Relaxed structures from a DFT study of these cases:
- MoCl5 adsorbed on a full inhibitor layer of butanethiol (bound by BuSH + OH* → C4H9S* + H2O; 3.8 per nm²) on a disordered RuO2 layer on Ru(0001), with 3.8 OH per nm² (a model of ruthenium's native oxide)
- the reaction [C4H9S]* + MoCl5 → Cl* + [C4H9S]MoCl4 at a full inhibitor layer of butanethiol (bound by BuSH + OH* → C4H9S* + H2O; 3.8 per nm²) on a disordered RuO2 layer on Ru(0001), with 3.8 OH per nm² (a model of ruthenium's native oxide)
- MoCl5 adsorbed on a full inhibitor layer of butanethiol (bound by BuSH + OH* → C4H9S* + H2O; 3.8 per nm²), less one molecule per cell, on a disordered RuO2 layer on Ru(0001), with 3.8 OH per nm² (a model of ruthenium's native oxide)
- the reaction MoCl5 → MoCl4* + Cl* at a full inhibitor layer of butanethiol (bound by BuSH + OH* → C4H9S* + H2O; 3.8 per nm²), less one molecule per cell, on a disordered RuO2 layer on Ru(0001), with 3.8 OH per nm² (a model of ruthenium's native oxide)
- the reaction [C4H9S]* + MoCl5 → Cl* + [C4H9S]MoCl4 at a full inhibitor layer of butanethiol (bound by BuSH + OH* → C4H9S* + H2O; 3.8 per nm²), less one molecule per cell, on a disordered RuO2 layer on Ru(0001), with 3.8 OH per nm² (a model of ruthenium's native oxide)

They can include metastable forms and reference structures, such as a clean host or a free molecule. Learned potentials proposed many of the starting structures, and made any amorphous part.

A slab (C20Cl5H46MoO30Ru91S5, net moment 0.3 μB), relaxed in r2SCAN+rVV10 with the first 25 atoms held:
198
Lattice="13.485 0 0 -6.7425 11.6784 0 0 0 30" pbc="T T F"
Ru 1.348 0.779 6
Ru 4.045 0.779 6
Ru 6.742 0.779 6
Ru 9.439 0.779 6
Ru 12.136 0.779 6
Ru 0 3.114 6
Ru 2.697 3.114 6
Ru 5.394 3.114 6
Ru 8.091 3.114 6
Ru 10.788 3.114 6
Ru -1.349 5.45 6
Ru 1.348 5.45 6
Ru 4.045 5.45 6
Ru 6.742 5.45 6
Ru 9.439 5.45 6
Ru -2.697 7.786 6
Ru 0 7.786 6
Ru 2.697 7.786 6
Ru 5.394 7.786 6
Ru 8.091 7.786 6
Ru -4.046 10.121 6
Ru -1.349 10.121 6
Ru 1.348 10.121 6
Ru 4.045 10.121 6
Ru 6.742 10.121 6
Ru 5.389 1.558 8.036
Ru 1.344 3.899 8.03
Ru 6.739 3.87 8.035
Ru 9.421 3.875 8.023
Ru -2.674 6.23 8.011
Ru -0.017 6.245 8.034
Ru 2.721 6.239 8.05
Ru 5.393 6.232 8.046
Ru 8.087 6.252 8.024
Ru -4.045 8.551 8.041
Ru -1.341 8.572 8.048
Ru 1.352 8.568 8.037
Ru 6.745 8.56 8.021
Ru -5.37 10.921 8.042
Ru -2.705 10.89 8.042
Ru 0.005 1.542 8.063
Ru 8.091 1.536 8.084
Ru 10.777 1.529 8.087
Ru 2.683 1.562 8.077
Ru -1.36 3.895 8.053
Ru 4.042 3.896 8.057
Ru 4.071 8.594 8.085
Ru -0.01 10.899 8.074
Ru 2.71 10.887 8.098
Ru 5.385 10.914 8.062
Ru 6.77 5.403 10.043
Ru 9.438 5.435 9.994
Ru 1.339 5.52 10.037
Ru 6.827 10.195 10.034
Ru 6.671 0.765 10.149
Ru 8.113 3.04 10.126
Ru 5.374 3.094 10.106
Ru 10.738 3.09 10.069
Ru -0.027 3.175 10.069
Ru 4.087 5.475 10.134
Ru -2.692 7.732 10.08
Ru -0.015 7.79 10.119
Ru 2.762 7.792 10.109
Ru 8.16 7.784 10.142
Ru -3.984 10.061 10.111
Ru 1.314 0.826 10.178
Ru 12.167 0.841 10.181
Ru 4.046 0.866 10.154
Ru 9.409 0.856 10.248
Ru 2.602 3.154 10.152
Ru -1.299 5.45 10.179
Ru 5.416 7.711 10.168
Ru 1.242 10.024 10.15
Ru -1.316 10.118 10.173
Ru 4.241 10.073 10.285
O 2.58 10.73 11.412
O -0.683 4.233 11.725
O -2.747 9.823 11.839
O 8.825 2.158 11.875
O 9.481 5.123 11.879
O 4.05 1.354 12.047
O 6.809 5.118 11.989
O 1.187 5.958 12.038
O 6.538 0.615 12.115
O 12.049 1.17 12.135
O 2.221 3.4 12.107
O 2.96 7.94 12.082
O 1.335 0.989 12.225
O 5.564 7.501 12.154
O 8.42 7.623 12.196
Ru 6.841 8.957 12.222
O 5.093 9.996 12.204
Ru 4.112 3.287 12.343
O 4.111 5.316 12.298
Ru 6.534 11.399 12.403
Ru -3.875 11.509 12.364
Ru -3.005 7.953 12.639
Ru -2.193 5.421 12.693
Ru -0.278 7.388 12.652
Ru 1.657 9.312 12.661
Ru -0.839 10.458 12.816
Ru 7.073 2.344 12.912
O -5.361 10.248 12.881
Ru 0.826 4.412 13.193
Ru 8.187 5.803 13.171
O 10.89 3.591 13.258
Ru 5.741 6.022 13.32
Ru 2.638 6.372 13.282
O 5.495 3.205 13.558
O -1.42 8.623 13.552
O 8.097 3.949 13.816
O -0.585 5.746 13.778
O -3.432 6.427 13.82
O 1.251 7.764 13.826
O 0.698 10.429 13.814
Ru 11.828 2.007 14.032
Ru 9.432 2.518 14.036
O -0.01 2.934 14.001
O 10.278 0.825 14.152
H 4.385 7.903 14.304
S -2.469 11.421 14.256
O 4.277 6.948 14.429
O 7.134 6.636 14.514
H 4.36 10.38 14.521
S 13.04 0.065 14.73
S 2.306 4.742 14.924
H -3.611 9.371 14.856
S 7.512 1.488 15.004
C 5.11 10.49 15.309
H -1.97 4.948 15.388
H 5.69 9.562 15.396
C -3.083 10.155 15.413
H 4.814 2.269 15.808
H 6.934 3.688 15.761
H 0.387 5.843 15.764
H -2.202 9.705 15.878
H 2.497 10.45 15.919
H -4.787 11.372 15.853
S 10.718 2.765 15.989
H 9.03 5.16 15.966
C 6.881 2.696 16.214
C 1.295 5.486 16.249
H 2.458 7.283 16.225
C -2.422 4.526 16.282
H 0.483 8.841 16.316
C -4.018 10.829 16.407
H -0.683 7.54 16.531
C 4.472 10.899 16.631
H 11.097 0.306 16.65
C 5.475 2.35 16.675
C 9.819 5.291 16.713
H -3.41 6.357 16.687
H -5.194 9.06 16.776
C 3.094 10.276 16.823
H 1.039 4.665 16.926
H 3.19 9.191 16.94
H 7.592 2.657 17.045
C 2.016 6.614 16.968
H -3.46 11.577 16.983
H 4.906 4.375 17.105
H -1.67 4.507 17.08
C 0.012 8.195 17.064
H 5.478 1.371 17.168
H 2.854 2.916 17.265
C -4.683 9.837 17.36
H 5.133 10.651 17.466
Cl 0.267 1.726 17.576
C 4.927 3.41 17.627
H 2.839 6.209 17.565
H 7.226 5.416 17.68
H -0.581 8.822 17.734
H -2.996 8.538 17.849
H 9.023 0.282 17.903
C 1.056 7.41 17.855
H -5.458 10.374 17.913
C 2.384 10.878 18.028
C 3.53 3.055 18.112
C 9.297 4.925 18.095
H 9.138 3.842 18.157
H 1.386 10.458 18.159
C -3.71 9.201 18.344
C 8.002 5.659 18.411
H 8.149 6.74 18.374
H 5.605 3.533 18.478
H 1.649 8.103 18.458
H 0.563 6.735 18.56
H 3.534 2.121 18.681
H 3.108 3.829 18.755
H 10.061 5.151 18.845
H -3.139 9.97 18.873
H 2.951 10.713 18.948
H -4.236 8.613 19.097
Cl -0.421 4.298 19.423
H 7.625 5.406 19.403
Mo -0.434 1.947 19.712
Cl 6.303 11.295 19.963
Cl 10.833 2.013 20.073
Cl 1.07 2.15 21.36

A slab (C20Cl5H46MoO30Ru91S5, net moment 0.7 μB), relaxed in r2SCAN+rVV10 with the first 25 atoms held:
198
Lattice="13.485 0 0 -6.7425 11.6784 0 0 0 30" pbc="T T F"
Ru 1.348 0.779 6
Ru 4.045 0.779 6
Ru 6.742 0.779 6
Ru 9.439 0.779 6
Ru 12.136 0.779 6
Ru 0 3.114 6
Ru 2.697 3.114 6
Ru 5.394 3.114 6
Ru 8.091 3.114 6
Ru 10.788 3.114 6
Ru -1.349 5.45 6
Ru 1.348 5.45 6
Ru 4.045 5.45 6
Ru 6.742 5.45 6
Ru 9.439 5.45 6
Ru -2.697 7.786 6
Ru 0 7.786 6
Ru 2.697 7.786 6
Ru 5.394 7.786 6
Ru 8.091 7.786 6
Ru -4.046 10.121 6
Ru -1.349 10.121 6
Ru 1.348 10.121 6
Ru 4.045 10.121 6
Ru 6.742 10.121 6
Ru 5.388 1.559 8.043
Ru 1.347 3.897 8.03
Ru 6.737 3.867 8.026
Ru 9.42 3.873 8.025
Ru -2.672 6.23 8.008
Ru -0.016 6.245 8.034
Ru 2.72 6.24 8.046
Ru 5.392 6.238 8.04
Ru 8.09 6.254 8.016
Ru -4.045 8.554 8.04
Ru -1.34 8.571 8.049
Ru 1.354 8.568 8.039
Ru 6.742 8.56 8.023
Ru -5.371 10.921 8.04
Ru -2.706 10.892 8.044
Ru 0.003 1.542 8.062
Ru 8.092 1.534 8.086
Ru 10.774 1.53 8.09
Ru 2.682 1.565 8.079
Ru -1.359 3.893 8.053
Ru 4.042 3.897 8.063
Ru 4.075 8.591 8.09
Ru -0.011 10.898 8.077
Ru 2.711 10.888 8.098
Ru 5.386 10.912 8.064
Ru 6.775 5.404 10.016
Ru 9.443 5.437 9.985
Ru 1.341 5.514 10.035
Ru 6.829 10.2 10.039
Ru 4.041 0.865 10.149
Ru 8.101 3.029 10.134
Ru 5.391 3.093 10.116
Ru 10.74 3.09 10.072
Ru -0.024 3.171 10.071
Ru 4.085 5.471 10.122
Ru -2.694 7.732 10.077
Ru -0.015 7.79 10.123
Ru 2.765 7.786 10.113
Ru 8.162 7.782 10.136
Ru -3.982 10.058 10.112
Ru 1.31 0.825 10.172
Ru 6.668 0.761 10.153
Ru 12.166 0.833 10.18
Ru 2.612 3.165 10.16
Ru -1.299 5.449 10.173
Ru 5.414 7.702 10.19
Ru 1.243 10.023 10.151
Ru -1.32 10.113 10.172
Ru 9.403 0.855 10.255
Ru 4.24 10.064 10.286
O 2.585 10.724 11.41
O -0.691 4.228 11.718
O -2.78 9.839 11.84
O 8.752 2.16 11.899
O 6.863 5.093 11.945
O 9.501 5.142 11.868
O 1.181 5.936 12.035
O 6.494 0.663 12.114
O 12.007 1.137 12.137
O 4.035 1.335 12.056
O 2.262 3.352 12.122
O 2.973 7.906 12.087
O 1.308 0.969 12.222
O 5.595 7.46 12.183
O 8.426 7.631 12.19
Ru 6.83 8.943 12.221
O 5.075 9.968 12.208
O 4.083 5.274 12.255
Ru 4.163 3.24 12.387
Ru 6.507 11.378 12.412
Ru -3.895 11.511 12.381
Ru -2.995 7.965 12.635
Ru -2.185 5.426 12.69
Ru -0.27 7.378 12.652
Ru 1.667 9.284 12.657
Ru -0.827 10.504 12.83
Ru 6.979 2.477 12.878
O -5.384 10.236 12.896
O 10.882 3.576 13.218
Ru 0.821 4.39 13.194
Ru 8.195 5.815 13.157
Ru 5.729 5.892 13.281
Ru 2.635 6.328 13.275
O -1.404 8.641 13.528
O 5.522 3.607 13.615
O 8.112 3.966 13.782
O -0.579 5.729 13.781
O -3.427 6.438 13.811
O 1.259 7.741 13.828
O 0.716 10.424 13.798
Ru 11.804 2.001 14.015
Ru 9.418 2.52 14.011
O -0.015 2.896 13.977
O 10.255 0.829 14.188
H 4.44 7.776 14.327
S -2.482 11.425 14.271
O 4.288 6.824 14.425
O 7.099 6.573 14.485
H 4.339 10.37 14.532
S 13.018 0.06 14.736
S 7.436 1.537 14.932
S 2.291 4.708 14.926
H -3.585 9.353 14.861
C 5.087 10.488 15.32
H -1.986 4.961 15.371
H 5.668 9.562 15.414
C -3.079 10.148 15.423
H 4.78 2.368 15.779
H 6.952 3.724 15.786
H 0.379 5.826 15.759
H -4.813 11.327 15.844
H -2.193 9.715 15.895
H 2.472 10.476 15.916
S 10.69 2.781 15.968
H 9.019 5.189 15.953
C 6.861 2.716 16.197
C 1.288 5.473 16.245
H 2.449 7.272 16.196
C -2.438 4.538 16.265
H 0.482 8.835 16.293
C -4.036 10.804 16.408
H -0.684 7.535 16.511
C 5.443 2.406 16.648
C 4.447 10.905 16.639
H 11.081 0.313 16.658
C 9.809 5.308 16.702
H -3.413 6.373 16.686
H -5.174 9.009 16.775
C 3.062 10.294 16.822
H 1.033 4.662 16.934
C 2.014 6.608 16.948
H 3.148 9.208 16.935
H 7.571 2.611 17.023
C 0.012 8.192 17.043
H -3.501 11.567 16.984
H 5.414 1.415 17.115
H 4.91 4.43 17.117
H -1.683 4.514 17.06
H 2.844 2.981 17.3
C -4.686 9.801 17.359
H 2.841 6.21 17.543
H 5.1 10.651 17.478
Cl 0.275 1.734 17.56
C 4.927 3.458 17.625
H 7.217 5.448 17.665
H -0.581 8.821 17.711
C 1.056 7.409 17.834
H 8.993 0.302 17.9
H -2.972 8.547 17.869
H -5.479 10.322 17.903
C 2.35 10.897 18.025
C 3.536 3.112 18.135
H 9.113 3.851 18.13
C 9.281 4.933 18.08
H 1.349 10.48 18.152
C 7.992 5.674 18.401
H 8.149 6.755 18.379
H 1.65 8.105 18.433
C -3.706 9.193 18.356
H 5.624 3.56 18.464
H 0.565 6.737 18.543
H 3.545 2.177 18.701
H 3.133 3.888 18.788
H 10.048 5.145 18.833
H -3.162 9.978 18.887
H 2.912 10.729 18.947
H -4.224 8.594 19.105
Cl -0.422 4.308 19.405
H 7.61 5.413 19.389
Mo -0.43 1.957 19.695
Cl 10.836 2.02 20.047
Cl 6.309 11.305 19.95
Cl 1.07 2.164 21.345

A slab (C20Cl5H46MoO30Ru91S5, net moment 1.9 μB), relaxed in r2SCAN+rVV10 with the first 25 atoms held:
198
Lattice="13.485 0 0 -6.7425 11.6784 0 0 0 30" pbc="T T F"
Ru 1.348 0.779 6
Ru 4.045 0.779 6
Ru 6.742 0.779 6
Ru 9.439 0.779 6
Ru 12.136 0.779 6
Ru 0 3.114 6
Ru 2.697 3.114 6
Ru 5.394 3.114 6
Ru 8.091 3.114 6
Ru 10.788 3.114 6
Ru -1.349 5.45 6
Ru 1.348 5.45 6
Ru 4.045 5.45 6
Ru 6.742 5.45 6
Ru 9.439 5.45 6
Ru -2.697 7.786 6
Ru 0 7.786 6
Ru 2.697 7.786 6
Ru 5.394 7.786 6
Ru 8.091 7.786 6
Ru -4.046 10.121 6
Ru -1.349 10.121 6
Ru 1.348 10.121 6
Ru 4.045 10.121 6
Ru 6.742 10.121 6
Ru 0.007 1.542 8.048
Ru 5.388 1.56 8.032
Ru 1.344 3.903 8.026
Ru 6.735 3.877 8.031
Ru 9.427 3.873 8.023
Ru -2.671 6.234 8.008
Ru -0.014 6.248 8.029
Ru 2.721 6.24 8.045
Ru 8.086 6.259 8.028
Ru -4.048 8.549 8.049
Ru -1.346 8.57 8.048
Ru 1.352 8.569 8.033
Ru 6.746 8.56 8.041
Ru -5.375 10.912 8.049
Ru -2.708 10.891 8.039
Ru 8.091 1.532 8.079
Ru 10.768 1.533 8.09
Ru 2.682 1.565 8.073
Ru -1.364 3.892 8.053
Ru 4.04 3.897 8.057
Ru 5.397 6.239 8.052
Ru 4.078 8.596 8.084
Ru -0.012 10.901 8.075
Ru 2.717 10.889 8.1
Ru 5.393 10.896 8.07
Ru 6.77 5.406 10.046
Ru 9.437 5.443 9.981
Ru 1.339 5.526 10.032
Ru 6.658 0.764 10.143
Ru 12.17 0.836 10.136
Ru 4.037 0.874 10.148
Ru 8.097 3.049 10.099
Ru 5.382 3.096 10.104
Ru 10.743 3.09 10.092
Ru -0.022 3.171 10.057
Ru 2.6 3.171 10.141
Ru 4.087 5.48 10.124
Ru -2.693 7.727 10.086
Ru -0.019 7.798 10.116
Ru 2.766 7.795 10.099
Ru -3.97 10.048 10.117
Ru 1.242 10.024 10.142
Ru 6.838 10.202 10.08
Ru 1.315 0.827 10.172
Ru -1.298 5.447 10.166
Ru 5.43 7.715 10.197
Ru 8.163 7.795 10.176
Ru -1.316 10.122 10.159
Ru 9.395 0.859 10.255
Ru 4.262 10.068 10.308
O 2.578 10.721 11.4
O -0.629 4.237 11.706
O 9.42 5.117 11.846
O 8.653 2.162 11.857
O -2.813 9.799 11.866
O 12.203 1.245 12.044
O 4.029 1.403 12.03
O 6.825 5.091 11.988
O 1.168 5.991 12.033
O 6.471 0.628 12.104
O 2.232 3.429 12.105
O 2.958 7.947 12.06
O 1.35 1.013 12.213
O 5.624 7.459 12.191
O 5.107 10.018 12.235
Ru 4.12 3.31 12.349
O 4.108 5.342 12.263
O 8.422 7.603 12.252
Ru -3.853 11.537 12.344
Ru 6.85 8.923 12.351
Ru 6.557 11.398 12.412
Ru -2.198 5.359 12.644
Ru -0.314 7.406 12.646
Ru 1.649 9.31 12.646
Ru -3.026 7.924 12.664
Ru -0.868 10.468 12.82
Ru 6.957 2.407 12.938
O 10.82 3.438 12.907
O -5.329 10.335 12.869
Ru 0.822 4.442 13.192
Ru 8.212 5.747 13.179
Ru 5.687 5.901 13.339
Ru 2.627 6.395 13.281
O 10.276 0.836 13.612
O 5.466 3.458 13.63
O -1.458 8.627 13.571
O -0.636 5.738 13.746
O -3.437 6.322 13.778
O 1.231 7.77 13.815
O 0.675 10.411 13.798
Ru 11.829 1.975 13.898
Ru 9.346 2.465 13.869
O 8.068 3.925 13.857
O -0.091 3.024 14.022
S -2.404 11.605 14.192
O 4.269 6.965 14.348
S 12.813 0.062 14.767
O 7.064 6.178 14.803
S 7.503 1.378 14.906
S 2.236 4.853 14.982
Cl 7.05 8.887 15.051
H 4.753 9.766 15.076
H 3.749 11.225 15.092
H -3.699 9.821 15.19
H 4.28 6.733 15.303
H -1.577 4.584 15.509
C 4.674 10.781 15.463
H 1.923 0.335 15.574
C -3.142 10.682 15.558
H 0.267 5.978 15.694
S 10.617 2.596 15.823
H 4.882 2.527 16.049
H 7.11 3.479 15.976
H 2.22 7.607 16.097
H 10.313 4.942 16.2
C 1.188 5.717 16.215
H -0.852 7.759 16.231
H 0.218 9.153 16.179
H -2.318 10.324 16.181
C 2.702 0.012 16.272
C 7.005 2.441 16.287
C -2.312 4.277 16.253
Cl -3.836 7.481 16.364
H 3.288 0.9 16.516
Mo 7.406 6.886 16.495
H 5.448 1.051 16.829
C 5.599 2.135 16.779
C 1.818 6.939 16.865
C -0.259 8.435 16.852
H 0.039 3.155 17.01
H 0.969 4.958 16.966
Cl 5.154 6.069 16.983
C 4.768 10.824 16.979
H 7.752 2.24 17.063
H 2.735 10.142 17.212
H 11.362 0.175 17.324
H 3.952 8.876 17.344
H -5.402 10.362 17.259
H 5.764 10.515 17.304
H 2.649 6.633 17.501
H -0.957 8.975 17.496
C -4.696 11.145 17.535
C 3.728 9.912 17.62
H 3.339 3.449 17.739
C -1.717 4.246 17.657
C 0.779 7.702 17.692
Cl 8.14 5.116 17.807
H -1.299 5.244 17.836
H -1.114 2.19 17.887
C -0.643 3.178 17.869
H 1.452 0.279 17.97
C 5.346 2.761 18.153
H 5.78 3.761 18.171
H -3.256 9.675 18.227
Cl 7.014 8.278 18.291
H 1.311 8.424 18.318
H 10.966 4.118 18.391
H 0.285 7.01 18.384
C 3.866 2.862 18.498
H 3.388 1.882 18.554
C -3.716 10.604 18.568
H -2.917 11.321 18.782
H 5.876 2.18 18.916
C 3.721 10.053 19.136
C 0.13 3.387 19.163
H 0.663 4.342 19.16
H 0.867 2.598 19.32
H 3.463 11.073 19.434
H 3.723 3.358 19.46
H 4.706 9.824 19.547
H -4.225 10.381 19.506
H 3.004 9.376 19.602
H -0.545 3.392 20.022

A slab (C20Cl5H46MoO30Ru91S5, net moment 0.3 μB), relaxed in r2SCAN+rVV10 with the first 25 atoms held:
198
Lattice="13.485 0 0 -6.7425 11.6784 0 0 0 30" pbc="T T F"
Ru 1.348 0.779 6
Ru 4.045 0.779 6
Ru 6.742 0.779 6
Ru 9.439 0.779 6
Ru 12.136 0.779 6
Ru 0 3.114 6
Ru 2.697 3.114 6
Ru 5.394 3.114 6
Ru 8.091 3.114 6
Ru 10.788 3.114 6
Ru -1.349 5.45 6
Ru 1.348 5.45 6
Ru 4.045 5.45 6
Ru 6.742 5.45 6
Ru 9.439 5.45 6
Ru -2.697 7.786 6
Ru 0 7.786 6
Ru 2.697 7.786 6
Ru 5.394 7.786 6
Ru 8.091 7.786 6
Ru -4.046 10.121 6
Ru -1.349 10.121 6
Ru 1.348 10.121 6
Ru 4.045 10.121 6
Ru 6.742 10.121 6
Ru 5.388 1.56 8.031
Ru 1.341 3.903 8.026
Ru 6.735 3.879 8.034
Ru 9.428 3.872 8.025
Ru -2.672 6.232 8.009
Ru -0.016 6.249 8.028
Ru 2.722 6.24 8.046
Ru 8.085 6.257 8.03
Ru -4.048 8.548 8.049
Ru -1.348 8.57 8.047
Ru 1.352 8.568 8.032
Ru 6.747 8.558 8.038
Ru -5.375 10.912 8.048
Ru -2.708 10.892 8.036
Ru 0.007 1.54 8.051
Ru 8.091 1.533 8.08
Ru 10.767 1.533 8.094
Ru 2.683 1.564 8.071
Ru -1.365 3.891 8.055
Ru 4.04 3.897 8.056
Ru 5.396 6.238 8.054
Ru 4.076 8.598 8.083
Ru -0.013 10.903 8.073
Ru 2.718 10.89 8.1
Ru 5.391 10.897 8.071
Ru 9.434 5.44 9.985
Ru 1.336 5.529 10.029
Ru 6.654 0.764 10.142
Ru 12.173 0.838 10.141
Ru 5.382 3.097 10.103
Ru 8.096 3.053 10.098
Ru 10.743 3.088 10.101
Ru -0.022 3.17 10.057
Ru 2.595 3.169 10.134
Ru 6.765 5.409 10.053
Ru 4.084 5.483 10.127
Ru -2.694 7.724 10.086
Ru -0.02 7.801 10.112
Ru 2.765 7.8 10.098
Ru -3.968 10.043 10.116
Ru 1.242 10.026 10.139
Ru 6.837 10.194 10.071
Ru 1.322 0.821 10.177
Ru 4.04 0.877 10.15
Ru -1.3 5.443 10.165
Ru 5.429 7.722 10.19
Ru 8.162 7.794 10.177
Ru -1.314 10.125 10.155
Ru 9.393 0.858 10.26
Ru 4.263 10.075 10.31
O 2.571 10.724 11.405
O -0.625 4.24 11.712
O 9.393 5.105 11.849
O 8.622 2.153 11.857
O -2.819 9.777 11.864
O 12.295 1.277 12.046
O 4.03 1.423 12.029
O 6.792 5.102 12
O 1.157 6.015 12.026
O 6.462 0.62 12.103
O 2.217 3.456 12.095
O 2.944 7.969 12.062
O 1.395 1.014 12.218
O 5.61 7.482 12.184
O 5.13 10.042 12.228
Ru 4.104 3.335 12.337
O 4.096 5.365 12.272
O 8.422 7.595 12.256
Ru -3.812 11.535 12.348
Ru 6.863 8.924 12.352
Ru 6.604 11.402 12.394
Ru -2.216 5.338 12.642
Ru -0.335 7.408 12.639
Ru 1.622 9.321 12.643
Ru -3.035 7.906 12.668
Ru -0.893 10.458 12.815
Ru 6.941 2.388 12.949
O 10.801 3.402 12.858
O -5.298 10.33 12.861
Ru 0.823 4.465 13.184
Ru 8.19 5.746 13.183
Ru 5.669 5.946 13.345
Ru 2.609 6.418 13.283
O 10.329 0.923 13.532
O 5.432 3.368 13.634
O -1.475 8.622 13.579
O -0.654 5.741 13.738
O -3.451 6.302 13.781
O 1.203 7.785 13.813
O 0.652 10.418 13.8
Ru 11.872 1.998 13.889
Ru 9.302 2.46 13.851
O 8.042 3.93 13.862
O -0.075 3.054 14.032
S -2.396 11.609 14.207
O 4.246 7.014 14.346
S 12.809 0.063 14.739
O 7.054 6.207 14.804
S 7.506 1.351 14.911
S 2.238 4.87 14.979
Cl 7.041 8.909 15.044
H 4.731 9.772 15
H 3.736 11.239 14.984
H -3.723 9.84 15.189
H 4.258 6.781 15.301
C 4.646 10.788 15.385
H -1.624 4.6 15.501
H 1.921 0.37 15.555
C -3.161 10.695 15.564
H 0.247 5.952 15.699
S 10.593 2.591 15.803
H 7.132 3.456 15.988
H 4.899 2.508 16.056
H 2.17 7.62 16.083
C -2.353 4.276 16.244
H 10.264 4.931 16.196
C 1.176 5.712 16.215
H -0.89 7.728 16.206
H 0.151 9.145 16.168
H -2.35 10.329 16.198
C 2.685 0.037 16.264
C 7.02 2.418 16.297
Cl -3.854 7.493 16.368
H 3.279 0.917 16.516
Mo 7.386 6.906 16.501
C 5.612 2.121 16.79
C -0.317 8.414 16.835
H 5.458 1.037 16.85
C 1.783 6.95 16.856
C 4.697 10.83 16.904
H 0.007 3.164 16.993
H 0.979 4.951 16.97
Cl 5.129 6.077 16.969
H 7.769 2.21 17.069
H 2.665 10.129 17.102
H 11.28 0.18 17.246
H -5.451 10.408 17.233
H 3.894 8.877 17.261
H 5.688 10.527 17.252
H 2.621 6.665 17.493
H -1.031 8.935 17.476
C 3.653 9.911 17.528
C -4.737 11.181 17.518
C -1.755 4.243 17.646
H 3.351 3.445 17.732
C 0.731 7.7 17.679
Cl 8.111 5.139 17.818
H -1.343 5.244 17.828
H 1.418 0.323 17.946
H -1.135 2.191 17.875
C -0.672 3.183 17.854
C 5.357 2.761 18.158
H 5.79 3.761 18.166
H -3.328 9.688 18.228
Cl 6.969 8.313 18.278
H 1.25 8.433 18.303
H 10.931 4.106 18.381
H 0.246 7.003 18.373
C 3.876 2.865 18.498
H 3.397 1.886 18.563
C -3.778 10.625 18.563
H -2.97 11.329 18.786
H 5.886 2.188 18.928
C 3.621 10.061 19.043
C 0.106 3.399 19.145
H 0.629 4.359 19.14
H 0.851 2.617 19.3
H 3.333 11.075 19.331
H 3.731 3.37 19.455
H 2.915 9.369 19.505
H 4.606 9.858 19.468
H -4.302 10.411 19.496
H -0.565 3.4 20.007
